According to LAK on r2SCAN geometries, the O atom (of those within 4 Å) whose 1s level changes most at interstitial H (charge -1) in amorphous In-Ga-Zn oxide (In:Ga:Zn = 1:2:1) (remark: such values missed their lab check; a learned potential made the glass; most sites include a lasting rearrangement of the glass; most sites probably have a lower form) has a size of the quadrupole coupling C_Q of ¹⁷O, mean over the 4 sites where it's bonded to 1 In, 2 Ga and 1 Zn of 2.74 MHz and a size of the quadrupole coupling C_Q of ¹⁷O, mean over the 3 sites where it's bonded to 1 In, 1 Ga and 1 Zn of 4.57 MHz.
At the LAK on r2SCAN geometries level, a hydroxyl's O at interstitial H (charge -1; with two electrons trapped on metals) in In₂O₃ with an amorphous structure (remark: such values missed their lab check; a learned potential made the glass; most sites may ionize in a larger cell; some sites aren't minima in HSE06; most sites include a lasting rearrangement of the glass; most sites are probably less stable than at charge +1) shows a mean magnitude of the ¹⁷O quadrupolar coupling constant C_Q over 35 sites of 5.36 MHz, a ¹⁷O C_Q magnitude (min of 35 sites) of 2.84 MHz, a max abs(C_Q) of ¹⁷O over 35 sites of 7.26 MHz, a site-to-site variation in the absolute ¹⁷O quadrupole coupling constant C_Q (1σ, 35 sites) of 1.19 MHz, a magnitude of the ¹⁷O quadrupole coupling constant C_Q (e²qQ/h), mean of 4 sites bonded to 2 In of 6.07 MHz and a magnitude of the ¹⁷O quadrupole coupling constant C_Q (e²qQ/h), mean of 30 sites bonded to 3 In of 5.31 MHz.
At the HSE06 on r2SCAN geometries level, a hydroxyl's O at two interstitial H from a split H2 (charge 0) in amorphous InZnO_x (In/Zn = 2/1) (remark: such values missed their lab check; a learned potential made the glass) shows a mean magnitude of the ¹⁷O quadrupolar coupling constant C_Q over 4 sites of 4.22 MHz, a ¹⁷O C_Q magnitude (min of 4 sites) of 2.55 MHz, a max abs(C_Q) of ¹⁷O over 4 sites of 5.20 MHz and a site-to-site variation in the absolute ¹⁷O quadrupole coupling constant C_Q (1σ, 4 sites) of 1.23 MHz.
According to LAK on r2SCAN geometries, the O atom (of those within 4 Å) whose 1s level changes most at an O vacancy holding one H (charge -1; with two electrons trapped on metals) in amorphous GaZnO_x (Ga/Zn = 1/2) (remark: such values missed their lab check; a learned potential made the glass; some sites may ionize in a larger cell; some sites include a lasting rearrangement of the glass; most sites are probably less stable than at charge +1) has a magnitude of the ¹⁷O quadrupole coupling constant C_Q (e²qQ/h), mean of 6 sites bonded to 4 Zn of 1.76 MHz.
At the LAK on r2SCAN geometries level, the O atom (of those within 4 Å) whose 1s level changes most at an O vacancy holding one H (charge -1; with two electrons trapped on metals) in amorphous InGaZnO_x (In/Ga/Zn molar ratio 10/1/1) (remark: such values missed their lab check; a learned potential made the glass; most sites may ionize in a larger cell; some sites aren't minima in HSE06; some sites include a lasting rearrangement of the glass; most sites are probably less stable than at charge +1) shows a magnitude of the ¹⁷O quadrupole coupling constant C_Q (e²qQ/h), mean of 4 sites bonded to 3 In of 4.32 MHz, an absolute value of C_Q(¹⁷O), averaged over the 3 sites with 3 In + 1 Zn coordination of 1.98 MHz and a magnitude of the ¹⁷O quadrupole coupling constant C_Q (e²qQ/h), mean of 3 sites bonded to 4 In of 2.45 MHz.
According to LAK on r2SCAN geometries, the O atom (of those within 4 Å) whose 1s level changes most at an O vacancy holding two H (charge 0) in amorphous InGaZnO₄ with a low mass density of 5.24 g cm⁻³ (remark: such values missed their lab check; a learned potential made the glass; some sites include a lasting rearrangement of the glass) has a mean magnitude of the ¹⁷O quadrupolar coupling constant C_Q over 9 sites of 3.29 MHz, a ¹⁷O C_Q magnitude (min of 9 sites) of 1.10 MHz, a max abs(C_Q) of ¹⁷O over 9 sites of 4.64 MHz and a site-to-site variation in the absolute ¹⁷O quadrupole coupling constant C_Q (1σ, 9 sites) of 1.26 MHz.
At the LAK on r2SCAN geometries level, the O atom (of those within 4 Å) whose 1s level changes most at an O vacancy (charge 0) in amorphous InGaZnO_x (In/Ga/Zn molar ratio 5/1/6) (remark: such values missed their lab check; a learned potential made the glass; some sites may ionize in a larger cell; some sites include a lasting rearrangement of the glass) shows an absolute value of C_Q(¹⁷O), averaged over the 5 sites with 1 In + 3 Zn coordination of 2.55 MHz.
At the DFT-r2SCAN level, a hydroxyl's O at interstitial H (charge -1; with two electrons trapped on metals) in amorphous InGaO_x (In/Ga = 1/5) (remark: such values missed their lab check; a learned potential made the glass; some sites may ionize in a larger cell; some sites aren't minima in HSE06; most sites include a lasting rearrangement of the glass; most sites are probably less stable than at charge +1) shows a mean magnitude of the ¹⁷O quadrupolar coupling constant C_Q over 33 sites of 6.08 MHz, a ¹⁷O C_Q magnitude (min of 33 sites) of 3.97 MHz, a max abs(C_Q) of ¹⁷O over 33 sites of 7.33 MHz, a site-to-site variation in the absolute ¹⁷O quadrupole coupling constant C_Q (1σ, 33 sites) of 0.83 MHz, a magnitude of the ¹⁷O quadrupole coupling constant C_Q (e²qQ/h), mean of 11 sites bonded to 2 Ga of 6.17 MHz and a magnitude of the ¹⁷O quadrupole coupling constant C_Q (e²qQ/h), mean of 4 sites bonded to 3 Ga of 5.75 MHz.